{"compound": "the gas-phase dissociative ionization e⁻ + Sn(O)Me → SnO + CH3⁺ + 2 e⁻", "method": "ωB97M-V//ωB97X-D3(BJ)", "remark": "not checked against measurements", "thermochemical threshold energy at 0 K [eV]": 10.37}